Relaxed structures from a DFT study of an O vacancy near the interface of HfO2 on GaN(0001)

They can include metastable forms and reference structures, such as a clean host or a free molecule. Learned potentials proposed many of the starting structures, and made any amorphous part.

A periodic cell (Ga150H8Hf72N150O145, charge +2), relaxed in HSE06:
525
Lattice="11.037 11.47 0 -11.92 11.47 0 0.3635 -0.1144 23.3649" pbc="T T T"
N -2.523 2.595 0.081
N 2.567 3.965 0.115
N -0.493 4.715 0.142
N -6.554 6.397 0.132
N 4.886 6.379 0.125
N 1.817 7.014 0.118
N -1.245 7.87 0.114
N -10.476 10.246 0.108
N 0.979 10.249 0.109
N -5.212 11.885 0.088
N 6.28 11.887 0.082
N -2.976 14.068 0.081
N -6.144 14.826 0.086
N 5.341 14.847 0.081
N 2.139 15.442 0.115
N 1.422 18.497 0.123
N -1.656 19.332 0.064
N 0.573 1.578 0.195
N -4.471 8.629 0.224
N 6.995 8.631 0.188
N -7.319 9.334 0.241
N 4.155 9.338 0.223
N 0.123 13.051 0.184
N -0.941 16.184 0.153
N -3.463 5.631 0.274
N -2.156 10.927 0.346
N 9.332 10.918 0.318
N -3.91 17.101 0.262
N -8.248 12.437 0.392
N 3.222 12.442 0.357
Ga 4.373 4.559 0.727
Ga 0.553 8.425 0.707
Ga 3.929 16 0.735
Ga 0.109 19.892 0.694
Ga -3.094 20.533 0.701
Ga -0.737 2.898 0.83
Ga 1.268 5.256 0.806
Ga -1.629 6.095 0.841
Ga -2.653 9.09 0.767
Ga 5.842 10.069 0.848
Ga -8.688 10.596 0.794
Ga 2.785 10.593 0.767
Ga -3.444 12.316 0.794
Ga 8.049 12.304 0.79
Ga -1.189 14.377 0.829
Ga 7.11 15.243 0.786
Ga -4.378 15.257 0.787
Ga 0.824 16.733 0.784
Ga -2.081 17.58 0.816
Ga 3.531 7.589 0.894
Ga -5.645 10.088 0.86
Ga -6.531 13.09 0.902
Ga 4.946 13.085 0.871
Ga -9.676 13.658 0.911
Ga 1.801 13.663 0.895
Ga -5.287 18.328 0.939
Ga 3.069 19.094 0.946
Ga -4.773 6.853 1.019
Ga -11.816 11.378 0.987
Ga -0.34 11.383 1.004
N 4.444 4.57 2.719
N 0.511 8.389 2.706
N -2.597 9.133 2.745
N 8.027 12.229 2.749
N 4.006 16.047 2.716
N 0.076 19.857 2.698
N -3.037 20.599 2.706
N -0.8 3 2.791
N -3.901 3.813 2.754
N 1.358 5.314 2.762
N -1.698 6.096 2.786
N 3.57 7.616 2.815
N -5.65 9.972 2.806
N 5.824 9.972 2.793
N -8.749 10.661 2.774
N 2.725 10.664 2.756
N -3.454 12.231 2.757
N -6.54 13.006 2.823
N 4.936 13.009 2.798
N -9.651 13.724 2.84
N 1.826 13.726 2.828
N -1.244 14.468 2.791
N -4.346 15.283 2.754
N 0.917 16.787 2.751
N -2.143 17.569 2.77
N -5.256 18.323 2.841
N 3.139 19.084 2.842
N -4.806 6.852 2.888
N -0.375 11.413 2.894
N -0.815 22.877 2.882
Ga -2.574 2.528 3.413
Ga 2.698 4.056 3.409
Ga -0.388 4.795 3.421
Ga 4.888 6.333 3.425
Ga 1.794 7.102 3.407
Ga -1.25 7.891 3.397
Ga -4.345 8.674 3.444
Ga 7.133 8.662 3.405
Ga -7.419 9.421 3.425
Ga 4.054 9.415 3.401
Ga 0.981 10.135 3.432
Ga -2.169 10.917 3.427
Ga 9.309 10.903 3.406
Ga -5.205 11.742 3.444
Ga 6.27 11.739 3.427
Ga -8.312 12.447 3.421
Ga 3.165 12.445 3.407
Ga -3.019 14.005 3.416
Ga -6.122 14.805 3.404
Ga 5.358 14.799 3.397
Ga 2.25 15.527 3.402
Ga -0.836 16.27 3.405
Ga -3.899 17.058 3.425
Ga 1.345 18.567 3.412
Ga -1.697 19.361 3.375
Ga 0.537 21.602 3.431
Ga 0.504 1.74 3.467
Ga -3.445 5.573 3.455
Ga 0.063 13.217 3.47
Ga 4.447 17.795 3.451
N 5.364 14.778 5.347
N -1.703 19.353 5.345
N 0.498 1.758 5.402
N 2.706 4.064 5.364
N -0.385 4.815 5.378
N -3.462 5.589 5.394
N 4.909 6.353 5.37
N 1.811 7.11 5.365
N -1.262 7.884 5.362
N -4.346 8.648 5.386
N 7.132 8.647 5.36
N -7.428 9.402 5.373
N 4.045 9.404 5.357
N 0.953 10.156 5.383
N -2.154 10.925 5.376
N 9.325 10.923 5.359
N -5.215 11.706 5.381
N 6.261 11.708 5.366
N -8.317 12.457 5.367
N 3.161 12.457 5.356
N 0.057 13.23 5.407
N -3.02 13.995 5.377
N 8.459 13.995 5.372
N -6.114 14.78 5.354
N 2.265 15.532 5.359
N -0.828 16.285 5.37
N -3.907 17.061 5.375
N 4.471 17.82 5.386
N 1.371 18.578 5.367
N 0.513 21.624 5.381
Ga 2.276 2.268 5.984
Ga -0.818 3.039 6.033
Ga 4.475 4.573 5.992
Ga 1.378 5.331 6.012
Ga -1.693 6.103 6.02
Ga -4.797 6.868 6.019
Ga 6.679 6.87 6
Ga 3.581 7.628 5.996
Ga 0.495 8.381 6.024
Ga 8.892 9.146 6.014
Ga -2.583 9.15 6.036
Ga -5.669 9.921 6.016
Ga 5.808 9.918 5.993
Ga -8.757 10.673 6.001
Ga 2.723 10.673 5.997
Ga -0.383 11.435 6.004
Ga 11.093 11.433 5.993
Ga -3.456 12.209 6.024
Ga 8.022 12.204 6.009
Ga -6.546 12.982 5.975
Ga 4.93 12.978 5.967
Ga 1.836 13.736 5.983
Ga -1.261 14.511 6.034
Ga -4.344 15.275 5.997
Ga 7.134 15.268 6
Ga 4.033 16.036 5.995
Ga 0.933 16.797 6.008
Ga -2.14 17.574 6.004
Ga 3.139 19.096 6.006
Ga 0.049 19.848 6.017
N 2.278 2.272 7.927
N 4.487 4.574 7.934
N 5.8 9.913 7.942
N -8.762 10.676 7.946
N 2.714 10.679 7.945
N 11.094 11.454 7.944
N -6.535 12.965 7.913
N 4.94 12.964 7.906
N 1.837 13.738 7.928
N -4.335 15.27 7.949
N 7.143 15.267 7.949
N 4.046 16.039 7.935
N -0.808 3.048 8.004
N 1.38 5.336 7.977
N -1.7 6.103 7.979
N -4.801 6.874 7.975
N 6.674 6.876 7.961
N 3.575 7.629 7.958
N 0.485 8.385 7.981
N -2.586 9.157 7.99
N 8.892 9.155 7.971
N -5.675 9.912 7.96
N -0.386 11.453 7.956
N -3.454 12.194 7.975
N 8.025 12.193 7.962
N -1.253 14.516 8.008
N 0.936 16.801 7.974
N -2.146 17.572 7.968
N 3.137 19.096 7.964
N 0.043 19.852 7.974
Ga 2.726 4.051 8.543
Ga -8.302 12.472 8.531
Ga 3.177 12.471 8.538
Ga -6.114 14.747 8.529
Ga 5.364 14.741 8.531
Ga 2.283 15.517 8.542
Ga 0.531 1.75 8.589
Ga -0.383 4.846 8.638
Ga -3.474 5.593 8.581
Ga 4.903 6.36 8.585
Ga 1.817 7.123 8.607
Ga -1.282 7.882 8.65
Ga -4.353 8.663 8.641
Ga 7.125 8.665 8.62
Ga -7.435 9.409 8.596
Ga 4.042 9.412 8.589
Ga 0.939 10.184 8.568
Ga -2.127 10.93 8.647
Ga 9.354 10.927 8.628
Ga -5.23 11.687 8.591
Ga 6.248 11.687 8.576
Ga 0.089 13.221 8.595
Ga -3.031 13.975 8.587
Ga 8.452 13.973 8.577
Ga -0.831 16.317 8.633
Ga -3.92 17.068 8.577
Ga 4.463 17.823 8.591
Ga 1.375 18.589 8.6
Ga -1.728 19.351 8.637
Ga 0.497 21.653 8.557
N 2.76 4.043 10.482
N -3.496 5.583 10.53
N 4.026 9.422 10.547
N 0.932 10.2 10.505
N -5.224 11.671 10.537
N 6.258 11.676 10.522
N -8.281 12.482 10.454
N 3.2 12.482 10.466
N 8.455 13.953 10.548
N -6.108 14.73 10.455
N 5.374 14.721 10.456
N 2.317 15.507 10.478
N -3.948 17.063 10.529
N 0.491 21.67 10.491
N 0.564 1.766 10.564
N -0.372 4.856 10.649
N 4.875 6.364 10.553
N 1.794 7.122 10.594
N -1.292 7.88 10.608
N -4.367 8.677 10.596
N 7.114 8.685 10.572
N -7.448 9.417 10.552
N -2.104 10.938 10.613
N 9.38 10.935 10.592
N 0.121 13.236 10.573
N -3.035 13.953 10.562
N -0.824 16.327 10.645
N 4.438 17.822 10.556
N 1.354 18.588 10.584
N -1.737 19.351 10.596
Ga -4.376 15.26 11.047
Ga 7.109 15.251 11.039
Ga 2.367 2.271 11.114
Ga -0.804 3.029 11.067
Ga 4.524 4.536 11.101
Ga 1.466 5.285 11.133
Ga -4.809 6.887 11.13
Ga 6.662 6.906 11.124
Ga 0.464 8.453 11.124
Ga -8.775 10.721 11.067
Ga 2.703 10.722 11.082
Ga 8.003 12.139 11.147
Ga -6.529 12.967 11.147
Ga 1.924 13.741 11.122
Ga -1.253 14.499 11.068
Ga 4.082 15.995 11.103
Ga 1.018 16.75 11.119
Ga 0.023 19.92 11.102
Ga 3.561 7.663 11.183
Ga 5.771 9.944 11.249
Ga 11.137 11.453 11.242
Ga -3.485 12.137 11.18
Ga 4.955 12.961 11.161
Ga 3.123 19.124 11.175
Ga -1.774 6.118 11.291
Ga -2.601 9.158 11.345
Ga 8.877 9.162 11.327
Ga -5.71 9.942 11.274
Ga -0.345 11.453 11.257
Ga -2.224 17.594 11.288
O -8.984 11.036 12.85
O -0.879 2.795 12.923
H -2.615 9.24 12.9
H 8.846 9.253 12.885
O 2.489 11.036 12.869
O -6.567 12.77 12.948
O -1.335 14.26 12.92
O 7.075 15.136 12.91
O -4.41 15.171 12.923
O -7.117 15.73 12.934
O 4.352 15.675 12.93
O 1.601 16.739 12.934
O 2.494 2.406 13.012
O 2.059 5.286 12.954
O -5.052 6.866 12.975
O 6.397 6.938 12.972
O 0.626 8.637 13.006
O 4.929 12.733 12.967
O 2.053 13.872 13.027
O 0.193 20.105 12.974
O 0.329 0.096 13.121
O -2.204 6.222 13.07
O 3.377 7.889 13.073
O -5.84 9.928 13.146
O 5.644 9.934 13.114
O -0.114 11.561 13.136
O -3.632 12.08 13.111
O 7.88 12.078 13.071
O -2.672 17.709 13.065
O 2.966 19.324 13.064
Hf 1.538 7.064 13.896
Hf -3.121 13.945 13.888
Hf 8.373 13.937 13.888
Hf 1.111 18.532 13.873
Hf 0.703 1.943 13.975
Hf 0.243 13.417 13.983
Hf -5.482 16.62 14.047
Hf -5.05 5.074 14.066
Hf -8.012 12.305 14.142
Hf -6.312 8.02 14.153
Hf 5.125 8.071 14.17
Hf 3.467 12.302 14.159
Hf 3.355 4.372 14.324
Hf -10.264 10.209 14.305
Hf 1.211 10.221 14.337
Hf 2.886 15.813 14.306
O 4.697 6.073 14.6
Hf -4.64 11.089 14.65
Hf 6.872 11.099 14.583
O 4.269 17.48 14.595
O -0.034 6.007 14.694
O -0.47 17.487 14.687
Hf -2.051 6.178 14.999
O -4.615 8.981 14.961
O 6.791 9.033 14.992
O -2.905 15.581 15.045
Hf -2.479 17.667 14.996
O -2.505 4.086 15.056
O -8.415 10.453 15.146
O -10.027 12.303 15.15
O 1.481 3.422 15.203
O 3.062 10.471 15.175
O 1.416 12.295 15.162
O 1.024 14.894 15.218
O -1.02 1.852 15.382
O 2.416 5.923 15.448
O -1.473 13.317 15.366
O -7.939 14.028 15.434
O 1.993 17.392 15.392
O 1.004 19.789 15.445
O -4.047 6.259 15.548
O 1.431 8.282 15.5
O 5.117 11.845 15.546
O -6.404 11.886 15.523
O -4.201 13.194 15.49
O 7.276 13.151 15.462
O 3.527 14.001 15.451
O -4.474 17.792 15.558
O -5.916 15.612 15.734
O -0.148 10.179 15.833
O 5.588 15.539 15.775
O -0.583 21.665 15.794
O -2.936 10.749 15.906
O 8.53 10.744 15.88
O -7.138 8.357 16.055
O 4.267 8.407 16.12
O -1.821 7.949 16.227
O -2.212 19.442 16.238
Hf 0.706 4.957 16.318
Hf 0.27 16.462 16.331
Hf -5.936 13.75 16.604
Hf -3.649 8.904 16.654
Hf 7.822 8.88 16.664
Hf -1.21 11.683 16.677
Hf 10.264 11.651 16.672
Hf 5.58 13.674 16.675
O -1.457 5.249 16.839
Hf -7.361 10.324 16.834
Hf -2.074 3.156 16.901
Hf 4.184 10.409 16.859
Hf -2.545 14.648 16.889
O -1.911 16.794 16.858
Hf 2.964 7.166 17.004
O -5.264 10.268 17.018
Hf -9.377 13.68 17.013
Hf 2.079 13.704 17.026
Hf 2.589 18.578 16.985
Hf -0.436 20.048 17.12
Hf -0.038 8.593 17.162
O 6.215 10.154 17.174
O 4.62 5.871 17.306
O 2.008 15.839 17.349
O 4.245 17.322 17.313
O 2.403 4.317 17.387
Hf -4.775 5.411 17.371
Hf -5.268 16.956 17.389
O 0.442 18.147 17.42
O 0.854 1.229 17.54
O 0.69 6.591 17.549
O -4.374 14.999 17.518
O 0.392 12.711 17.569
O 7.115 14.876 17.554
O -0.078 3.665 17.697
O -8.322 11.973 17.729
O 3.081 11.997 17.718
O -0.554 15.152 17.671
O 1.873 20.46 17.781
O -4.507 7.458 17.89
O 6.879 7.512 17.89
O 2 8.905 17.887
O -2.131 12.939 18.026
O 9.396 12.923 18.054
O -7.503 14.318 18.07
O 3.979 14.288 18.104
O -0.985 10.171 18.19
O -1.287 21.655 18.181
O 5.653 12.381 18.348
O -5.705 12.567 18.299
O 8.181 9.566 18.684
Hf 3.81 4.746 18.791
O -2.986 5.674 18.776
O -3.47 9.549 18.791
Hf 3.407 16.191 18.788
O -3.524 17.307 18.836
Hf -0.971 5.54 18.871
O -6.847 9.788 18.876
O 4.376 9.878 18.868
Hf -1.589 17.059 18.89
Hf -5.099 10.861 19.011
O 3.056 6.743 19.073
O -1.184 7.601 19.127
O 2.665 18.198 19.085
O -1.262 19.063 19.098
Hf 0.071 2.229 19.206
Hf 6.362 10.568 19.18
Hf -0.404 13.752 19.207
O -6.067 16.327 19.238
O 5.462 16.288 19.225
O 1.678 14.281 19.342
O 2.237 2.609 19.355
Hf -3.375 7.451 19.575
Hf 3.883 12.613 19.601
Hf -7.701 12.713 19.639
O -1.384 3.684 19.682
Hf 2.816 8.942 19.725
Hf -8.505 8.96 19.687
O -1.897 15.163 19.676
Hf -4.108 19.068 19.738
Hf 9.657 10.453 19.941
Hf -1.901 10.496 19.975
O -0.063 0.54 20.324
O -9.094 10.741 20.31
O -0.557 12.04 20.31
O 2.277 10.701 20.387
O 7.92 11.616 20.44
O -3.592 11.689 20.436
O 6.387 8.923 20.463
O 1.358 5.062 20.631
O 5.269 11.547 20.748
O -6.201 11.555 20.665
O -6.433 13.995 20.72
O 5.113 13.98 20.698
O 1.257 7.869 20.817
O 3.493 16.19 20.942
O 0.934 16.663 20.861
O 1.035 19.454 20.855
O -2.832 20.138 20.917
O 3.882 4.727 20.958
O -4.618 6.67 21.03
O -2.555 8.74 21.002
O -1.427 5.892 21.072
O -7.29 7.965 21.068
Hf 5.726 15.826 21.109
O -1.849 17.352 21.069
O 3.933 7.926 21.154
Hf -5.796 15.908 21.151
O -5.082 17.935 21.19
Hf -1 19.27 21.233
O -0.751 21.309 21.236
O 0.226 2.831 21.303
Hf -0.714 7.857 21.34
O -0.406 9.881 21.271
O 2.488 12.956 21.315
O -0.239 14.343 21.29
O -4.032 14.887 21.282
O 7.501 14.882 21.28
Hf 2.569 6.439 21.382
O -8.963 12.93 21.391
Hf 1.7 14.84 21.432
Hf 2.265 17.955 21.392
Hf 2.156 3.332 21.456
Hf 6.668 12.786 21.508
Hf -4.87 12.861 21.527
Hf -10.456 11.371 21.612
Hf 0.958 11.441 21.632
Hf -1.46 3.904 21.698
Hf -1.941 15.387 21.701
Hf 5.718 8.027 22.102
Hf -5.713 7.866 22.272
H -3.651 17.227 22.639
H -3.174 5.764 22.651
H -1.679 10.794 22.704
H 9.806 10.821 22.675
H -7.939 12.427 22.741
H 3.531 12.431 22.705
